amorphous In-Ga-Zn oxide (In:Ga:Zn = 1:1:2), O atom (bonded to 1 Ga and 2 Zn; 3.32 Å from the defect) at an O vacancy (charge 0; the missing O was bonded to 2 In and 2 Zn; nearest metals Zn at 1.7 Å, In at 1.7 Å, In at 2.3 Å, Zn at 3.0 Å and Ga at 3.5 Å)
functional: HSE06 on r²SCAN geometries
remark: such values missed their lab check; a learned potential made the glass; the structure isn't a minimum in HSE06
NQCC C_Q for ¹⁷O: 3.18 MHz

amorphous Ga-Zn-O with Ga:Zn = 1:5, O atom (bonded to 1 Ga and 3 Zn; 2.87 Å from the defect) at an O vacancy holding two H (charge 0; as two H on metals; the missing O was bonded to 2 Ga and 1 Zn; nearest metals Ga at 1.7 Å, Zn at 1.9 Å, Ga at 2.9 Å, Zn at 3.4 Å and Zn at 3.6 Å)
functional: r²SCAN
remark: such values missed their lab check; a learned potential made the glass; includes a lasting rearrangement of the glass
NQCC C_Q for ¹⁷O: 1.69 MHz
asymmetry η_Q of the quadrupole coupling tensor: 0.87

In-Ga-Zn oxide (amorphous, 5:1:3 metal atomic ratio), O atom (bonded to 2 In and 1 Ga; to 2 In, 1 Ga and 1 Zn without the defect; 1.57 Å from the defect) at interstitial H (charge +1; as a hydroxyl; nearest metals Zn at 2.2 Å, Ga at 2.5 Å, In at 2.7 Å, In at 2.7 Å and In at 2.7 Å)
functional: LAK on r²SCAN geometries
remark: such values missed their lab check; a learned potential made the glass; the structure isn't a minimum in HSE06
NQCC C_Q for ¹⁷O: 3.47 MHz

amorphous Ga-Zn-O with Ga:Zn = 5:1, O atom (bonded to 3 Ga; 3.26 Å from the defect) at interstitial H (charge -1; as a hydroxyl; nearest metals Ga at 2.5 Å, Ga at 2.6 Å, Ga at 2.6 Å, Ga at 2.7 Å and Ga at 2.8 Å)
functional: HSE06 on r²SCAN geometries
remark: such values missed their lab check; a learned potential made the glass; metals trap two of the electrons, and in HSE06 such forms are almost never as stable as charge +1
NQCC C_Q for ¹⁷O: 4.71 MHz

In-Ga-Zn oxide (amorphous, 1:2:1 metal atomic ratio), O atom (bonded to 1 In and 2 Ga; 3.84 Å from the defect) at interstitial H (charge -1; as a hydroxyl; nearest metals Ga at 2.4 Å, In at 2.5 Å, Ga at 3.0 Å, In at 3.3 Å and Ga at 3.3 Å)
functional: HSE06 on r²SCAN geometries
remark: such values missed their lab check; a learned potential made the glass; metals trap two of the electrons, and in HSE06 such forms are almost never as stable as charge +1; includes a lasting rearrangement of the glass
NQCC C_Q for ¹⁷O: 4.91 MHz

a-InGaZnO4 at a low density of 5.24 g/cm³, O atom (bonded to 2 In, 1 Ga and 1 Zn; 3.32 Å from the defect) at interstitial H (charge -1; as a hydroxyl; nearest metals Ga at 2.5 Å, In at 2.6 Å, In at 2.8 Å, In at 2.8 Å and In at 3.1 Å)
functional: LAK on r²SCAN geometries
remark: such values missed their lab check; a learned potential made the glass; metals trap two of the electrons, and in HSE06 such forms are almost never as stable as charge +1
NQCC C_Q for ¹⁷O: 4.09 MHz

amorphous In-Ga-Zn oxide (In:Ga:Zn = 1:3:6), O atom (bonded to 1 Ga and 3 Zn; 3.90 Å from the defect) at interstitial H (charge +1; as a hydroxyl; nearest metals Zn at 2.5 Å, Zn at 2.5 Å, Zn at 2.5 Å, In at 2.6 Å and Zn at 3.1 Å)
functional: LAK on r²SCAN geometries
remark: such values missed their lab check; a learned potential made the glass
NQCC C_Q for ¹⁷O: 3.74 MHz

amorphous In-Ga-Zn oxide (In:Ga:Zn = 4:1:1), O atom (bonded to 3 In; 2.41 Å from the defect) at interstitial H (charge +1; as a hydroxyl; nearest metals In at 2.3 Å, In at 2.6 Å, Zn at 2.6 Å, In at 2.6 Å and In at 2.8 Å)
functional: HSE06 on r²SCAN geometries
remark: such values missed their lab check; a learned potential made the glass
NQCC C_Q for ¹⁷O: 5.71 MHz